Computed values

the reaction ScCl3* + Si* → ScCl2* + SiCl* on Sc/Si-terminated ScSi(010) (axes c < a < b)
functional: r²SCAN+rVV10//rev-vdW-DF2
remark: the same calculation in rev-vdW-DF2 missed its lab check; close to its periodic image, so may depend on the cell's size
activation barrier from the separately adsorbed reactants: 2.84 eV

reaction of adsorbed WF6 with adsorbed SiH3 to form adsorbed WF5 and SiH3F on W(110)
functional: optB88-vdW//rev-vdW-DF2
remark: the same calculation in rev-vdW-DF2 missed its lab check; an adsorbed state has a lower form, perhaps behind a barrier; DFT didn't follow the whole path; the top lies below the separated reactants or products
activation barrier from the separately adsorbed reactants: -0.01 eV

reaction Rh(hfac)(CO)2* + O* → Rh(hfac)(CO)* + CO2* on Rh(211) precovered with 5.6 O per nm², 1.78 nm² cell, hfac: hexafluoroacetylacetonate
functional: rev-vdW-DF2
remark: this method missed its lab check on clean surfaces' barriers; the layer rearranges into a higher form than its reference, and a lower one may exist; the barrier may be too high, as the path starts above the reactants' lowest state; the barrier may be too low, as DFT didn't follow the whole path
activation barrier from the separately adsorbed reactants: 1.58 eV

reaction Si2H6* + Cl* → SiH3SiH2* + HCl* on Si-terminated NiSi2(111) precovered with 8.7 Cl per nm², slab area 1.15 × 10⁻¹⁴ cm² per cell
functional: optB88-vdW//rev-vdW-DF2
remark: the same calculation in rev-vdW-DF2 missed its lab check on clean surfaces' barriers; the surface itself rearranges; the layer rearranges into a higher form than its reference, and a lower one may exist; the barrier may be too high, as the path starts above the reactants' lowest state; a lower path, on which other bonds change too, may exist
activation barrier from the separately adsorbed reactants: 2.72 eV
reverse activation barrier from the separately adsorbed products: 2.03 eV

the reaction MoOCl4* + SiI3* → MoOCl3* + SiClI3* on Si-terminated Mo5Si3(110)
functional: optB88-vdW//rev-vdW-DF2
remark: the same calculation in rev-vdW-DF2 missed its lab check; a much lower path may exist; the path's real top is probably higher; only an estimate, as no saddle converged
activation barrier from the separately adsorbed reactants: 2.45 eV

conversion of surface-bound cyclo[CCCH2CH2CHCHCH2CH2] to cyclo[CCCH2CH2CCHCH2CH2] by O adatoms, with OH* as co-product, on Ir(100)
functional: rev-vdW-DF2
remark: this method missed its lab check
activation barrier from the separately adsorbed reactants: 1.07 eV

WO2Cl2* + Si* → WO2Cl* + SiCl* on Si-terminated tetragonal WSi2(112) with a Si precoverage of 14.5 per nm², slab area 1.24 × 10⁻¹⁴ cm² per cell
functional: optB88-vdW//rev-vdW-DF2
remark: the same calculation in rev-vdW-DF2 missed its lab check on clean surfaces' barriers; the surface itself rearranges; the search may have missed a lower arrangement of the layer; only an estimate, as no saddle converged
activation barrier from the separately adsorbed reactants: 1.08 eV
energy of the transition state less that on the clean surface, both relative to the gas: 0.61 eV

reaction Zr(CH3CH(CH2)CH3)I3* + H* → ZrI3* + CH3CH(CH3)CH3* on Al-terminated D023-ZrAl3(110)
functional: RPBE//rev-vdW-DF2
activation barrier from the separately adsorbed reactants: 0.52 eV

reaction Mo(CH2CHCH2)Cp(CO)2* + O* → Mo(cyclo[CCHCHCHCH])(CH2CHCH2)(CO)2* + OH* on Mo(110) precovered with 4.6 O per nm², slab area 1.75 × 10⁻¹⁴ cm² per cell
functional: RPBE//rev-vdW-DF2
remark: the barrier may be too high, as the path starts above the reactants' lowest state
activation barrier from the separately adsorbed reactants: 2.62 eV

reaction Si2H6* + Cl* → SiH3SiH2* + HCl* on Si/Ti-terminated C54-TiSi2(131) (axes a < b < c)
functional: RPBE//rev-vdW-DF2
remark: only an estimate, as no saddle converged; a reactant or product has no intact minimum
activation barrier from the separately adsorbed reactants: 2.19 eV

NH3* + Cl* → NH2* + HCl* over Al/Cu-terminated η2-CuAl(001), axes labelled so that b < c < a
functional: optB88-vdW//rev-vdW-DF2
remark: the same calculation in rev-vdW-DF2 missed its lab check; a lower minimum lies just before the saddle
activation barrier from the separately adsorbed reactants: 1.76 eV

reaction Co(EtCp)2* + O* → Co(EtCp)* + cyclo[C(CH2CH3)(O)CHCHCHCH]* on Co(0001)
functional: RPBE//rev-vdW-DF2
remark: the program warned about an electronic state; the path may rise further; only an estimate, as no saddle converged
activation barrier from the separately adsorbed reactants: 2.46 eV

surface step Al(CH3CH(CH2)CH3)3* + CuCl* → Al(CH3CH(CH2)CH3)3Cl* + Cu* at θ-CuAl2 (101), Al/Cu termination
functional: RPBE//rev-vdW-DF2
remark: only an estimate, as no saddle converged
activation barrier from the separately adsorbed reactants: 0.58 eV

reaction TiCpCl3* + Si* → TiCpCl2* + SiCl* on Si/Ti-terminated Ti5Si3(0001)
functional: r²SCAN+rVV10//rev-vdW-DF2
remark: the same calculation in rev-vdW-DF2 missed its lab check; run without spin, with rev-vdW-DF2's change with spin added; the program warned about an electronic state
activation barrier from the separately adsorbed reactants: 1.61 eV

reaction Ru(Me-amd)2(CO)2* + O* → Ru(Me-amd)(CO)2* + CH3NC(CH3)(O)NCH3* on Ru(0001), Me-amd: N,N'-dimethylacetamidinate
functional: rev-vdW-DF2
remark: this method missed its lab check; the saddle is only one stage's, and another may be higher; the barrier may be far too high, as the path may not begin at the reactant's lowest pose; DFT didn't follow the whole path
activation barrier from the separately adsorbed reactants: 2.39 eV

the reaction H2* + I* → HI* + H* on Hf/N-terminated HfN(100)
functional: r²SCAN+rVV10//rev-vdW-DF2
remark: the same calculation in rev-vdW-DF2 missed its lab check; freeing the products takes more than this barrier; the path's real top is probably higher; only an estimate, as no saddle converged; a reactant or product has no intact minimum
activation barrier from the separately adsorbed reactants: 2.11 eV